First-principles data

When HfCo2NiSi4 in #6 (using the HfPt2NiSi4 cell parameters) is calculated with r²SCAN, the avg. NN distance r_NN is 2.378 angstrom and the average nearest-neighbor distance at the 10-coordinate Co site is 2.715 angstrom.

When SnGe3Si2N8 in Pm (+3.6% biaxial strain in the (001) plane, other dimensions held) is calculated with r²SCAN, the avg. NN distance r_NN is 1.826 angstrom, the min. Sn–1NN distance is 1.965 angstrom and the maximum distance from Sn to its first-shell neighbors is 2.030 angstrom.

We ran PBEsol on a freestanding sheet of BiGaS3 and found that its avg. NN distance r_NN is 2.444 angstrom, its thickness between the outermost atoms is 4.664 angstrom, its length of lattice vector a is 3.588 angstrom, its b-axis length is 10.56 angstrom and its average nearest-neighbor distance at the 3-coordinate Ga site is 2.359 angstrom.

When La4AgHgCu2Sb8 in I-42m (-3% uniaxial strain along [001], other dimensions held) is calculated with PBE, the avg. NN distance r_NN is 3.012 angstrom, the min. Cu–1NN distance is 2.833 angstrom and the maximum distance from Cu to its first-shell neighbors is 3.469 angstrom.

We ran PBE on NdAlO3 in R-3c (on the lattice of LaAlO3) and found that its avg. NN distance r_NN is 2.028 angstrom and its average nearest-neighbor distance at the 12-coordinate Nd site is 2.709 angstrom.

We ran LDA on Hf2CB in #166 (using the Hf2CN cell parameters) and found that its avg. NN distance r_NN is 2.247 angstrom and its average nearest-neighbor distance at the 6-coordinate B site is 2.297 angstrom.

When TaRuCo2 in #123 (shear strain of +3.6% between the [110] and [001] directions) is calculated with PBE, the avg. NN distance r_NN is 2.602 angstrom, the min. Ru–1NN distance is 2.602 angstrom and the maximum distance from Ru to its first-shell neighbors is 2.669 angstrom.

We ran PBEsol on Co2PdSi6 in #164 (using the Co2NiSi6 cell parameters) and found that its avg. NN distance r_NN is 2.238 angstrom and its average nearest-neighbor distance at the 8-coordinate Pd site is 2.395 angstrom.

We ran PBE on HfSi2O6 in C222 (+2% uniaxial strain along [010], other dimensions held) and found that its avg. NN distance r_NN is 1.671 angstrom, its min. Hf–1NN distance is 1.957 angstrom and its maximum distance from Hf to its first-shell neighbors is 1.957 angstrom.

When MgZn3O4 in #156 (+1.6% strain along [1-100], no Poisson relaxation) is calculated with LDA, the avg. NN distance r_NN is 1.961 angstrom, the min. O–1NN distance is 1.952 angstrom and the maximum distance from O to its first-shell neighbors is 1.974 angstrom.

We ran PBE on rock-salt NbC (biaxially strained by +1.6% in the (001) plane, cell otherwise fixed) and found that its avg. NN distance r_NN is 2.241 angstrom, its min. Nb–1NN distance is 2.241 angstrom and its maximum distance from Nb to its first-shell neighbors is 2.277 angstrom.

When Pb4HfZrSn2O12 in Amm2 (+1% biaxial strain in the (100) plane, other dimensions held) is calculated with PBEsol, the avg. NN distance r_NN is 2.132 angstrom, the min. O–1NN distance is 1.981 angstrom and the maximum distance from O to its first-shell neighbors is 2.246 angstrom.